compound & symmetry & theory & result \\
\hline
PdCr3Te8 & R-3m & r²SCAN+rVV10 & mean Pd Bader volume 17.6 Å^3; mean Cr Bader volume 11.8 Å^3; mean Te Bader volume 33.3 Å^3 \\
TaVMoRu & P4mm & r2SCAN & mean Ta Bader volume 14.0 Å^3; mean V Bader volume 10.4 Å^3; mean Mo Bader volume 17.2 Å^3; mean Ru Bader volume 18.7 Å^3 \\
SnNa$_2$Se$_3$ & #12 & r²SCAN+rVV10 & mean Na Bader volume 9.5 Å^3; mean Sn Bader volume 16.9 Å^3; mean Se Bader volume 36.2 Å^3 \\
Cs$_3$GeSe$_3$ & #15 & r²SCAN+rVV10 & mean Cs Bader volume 38.6 Å^3; mean Ge Bader volume 17.5 Å^3; mean Se Bader volume 41.3 Å^3 \\
Ti$_4$Sc$_2$O$_9$ & #9 & r²SCAN+U & mean Sc Bader volume 8.4 Å^3; mean Ti Bader volume 8.3 Å^3; mean O Bader volume 13.0 Å^3 \\
Al$_2$AuPdSr & #129 & r2SCAN & mean Sr Bader volume 18.5 Å^3; mean Pd Bader volume 33.6 Å^3; mean Au Bader volume 29.5 Å^3; mean Al Bader volume 11.1 Å^3 \\
Pr$_4$N$_2$Se$_3$ & #15 & r2SCAN & mean Pr Bader volume 20.7 Å^3; mean N Bader volume 17.6 Å^3; mean Se Bader volume 35.1 Å^3 \\
InAuHf$_2$ & #123 & r2SCAN & mean Hf Bader volume 16.5 Å^3; mean Au Bader volume 23.4 Å^3; mean In Bader volume 24.3 Å^3 \\
ThTlLiCl$_6$ & #163 & r²SCAN+rVV10 & mean Li Bader volume 3.7 Å^3; mean Tl Bader volume 32.5 Å^3; mean Th Bader volume 20.2 Å^3; mean Cl Bader volume 34.8 Å^3 \\
Ti5Fe4Co & P4/mmm & r2SCAN & mean Ti Bader volume 9.6 Å^3; mean Fe Bader volume 16.2 Å^3; mean Co Bader volume 16.4 Å^3 \\
K2Cr2HAsO10 & P32 & r2SCAN & mean K Bader volume 19.4 Å^3; mean Cr Bader volume 7.5 Å^3; mean H Bader volume 1.3 Å^3; mean As Bader volume 8.0 Å^3; mean O Bader volume 18.5 Å^3 \\
PdKPS$_4$ & #140 & r²SCAN+rVV10 & mean K Bader volume 20.7 Å^3; mean Pd Bader volume 23.1 Å^3; mean P Bader volume 10.5 Å^3; mean S Bader volume 30.1 Å^3 \\
GeNb$_2$Se$_6$ & #12 & r²SCAN+rVV10 & mean Ge Bader volume 20.6 Å^3; mean Nb Bader volume 13.1 Å^3; mean Se Bader volume 26.7 Å^3 \\
RuFeZr$_2$ & #123 & r2SCAN & mean Zr Bader volume 13.7 Å^3; mean Fe Bader volume 17.9 Å^3; mean Ru Bader volume 21.7 Å^3 \\
SrNb2O6 & P63/mcm & r2SCAN & mean Sr Bader volume 18.3 Å^3; mean Nb Bader volume 8.9 Å^3; mean O Bader volume 15.7 Å^3 \\
PtNa$_6$Ge$_2$ & #166 & r2SCAN & mean Na Bader volume 11.6 Å^3; mean Pt Bader volume 41.5 Å^3; mean Ge Bader volume 52.7 Å^3 \\
AgCeBaTe$_2$Se & #63 & r²SCAN+rVV10 & mean Ag Bader volume 22.1 Å^3; mean Ba Bader volume 28.1 Å^3; mean Ce Bader volume 21.8 Å^3; mean Te Bader volume 42.5 Å^3; mean Se Bader volume 31.8 Å^3 \\
Mg2NiRuAs2 & Ibam & r2SCAN & mean Mg Bader volume 6.2 Å^3; mean Ni Bader volume 13.5 Å^3; mean Ru Bader volume 18.8 Å^3; mean As Bader volume 26.4 Å^3 \\
Ga$_4$Sc$_4$La$_3$ & #71 & r2SCAN & mean La Bader volume 26.2 Å^3; mean Sc Bader volume 15.0 Å^3; mean Ga Bader volume 34.8 Å^3 \\
Mn$_3$Se$_4$O$_{12}$ & #2 & r²SCAN+U+rVV10 & mean Mn Bader volume 8.9 Å^3; mean Se Bader volume 15.7 Å^3; mean O Bader volume 14.4 Å^3 \\
ordered Zr$_{0.5}$Ti$_{0.5}$CrFe & #8 & r2SCAN & mean Zr Bader volume 14.6 Å^3; mean Ti Bader volume 11.0 Å^3; mean Cr Bader volume 14.4 Å^3; mean Fe Bader volume 15.6 Å^3 \\
HoRbSe$_2$ & #166 & r²SCAN+rVV10 & mean Rb Bader volume 27.9 Å^3; mean Ho Bader volume 16.2 Å^3; mean Se Bader volume 37.3 Å^3 \\
Rh$_3$NiMn & #62 & r2SCAN & mean Mn Bader volume 9.8 Å^3; mean Ni Bader volume 10.8 Å^3; mean Rh Bader volume 15.0 Å^3 \\
Al$_2$Ga$_9$Ca$_3$ & #71 & r2SCAN & mean Ca Bader volume 14.0 Å^3; mean Ga Bader volume 22.1 Å^3; mean Al Bader volume 15.7 Å^3 \\
Rh$_2$NbSc & #123 & r2SCAN & mean Sc Bader volume 9.8 Å^3; mean Nb Bader volume 14.0 Å^3; mean Rh Bader volume 20.2 Å^3 \\
cubic Sr$_{2}$MnCrO$_{6}$ & Fm-3m & r²SCAN+U & mean Sr Bader volume 14.7 Å^3; mean Mn Bader volume 6.5 Å^3; mean Cr Bader volume 6.7 Å^3; mean O Bader volume 11.3 Å^3 \\
TaP & #109 & r2SCAN & mean Ta Bader volume 13.9 Å^3; mean P Bader volume 17.6 Å^3 \\
GaIr$_4$Ca$_2$Ge$_3$ & #115 & r2SCAN & mean Ca Bader volume 13.0 Å^3; mean Ir Bader volume 23.5 Å^3; mean Ga Bader volume 13.5 Å^3; mean Ge Bader volume 15.2 Å^3 \\
Al$_3$CuLa$_3$ & #12 & r2SCAN & mean La Bader volume 25.6 Å^3; mean Cu Bader volume 22.8 Å^3; mean Al Bader volume 24.6 Å^3 \\
KMnThSe4 & P21/m & r²SCAN+rVV10 & mean K Bader volume 21.5 Å^3; mean Mn Bader volume 13.7 Å^3; mean Th Bader volume 21.6 Å^3; mean Se Bader volume 33.7 Å^3 \\
VTlCs$_2$Se$_4$ & #121 & r²SCAN+rVV10 & mean Cs Bader volume 36.5 Å^3; mean Tl Bader volume 33.5 Å^3; mean V Bader volume 11.1 Å^3; mean Se Bader volume 39.6 Å^3 \\
ordered Ba$_{0.5}$Sr$_{0.5}$PbO$_3$ & #26 & r2SCAN & mean Ba Bader volume 22.8 Å^3; mean Sr Bader volume 16.9 Å^3; mean Pb Bader volume 13.6 Å^3; mean O Bader volume 14.4 Å^3 \\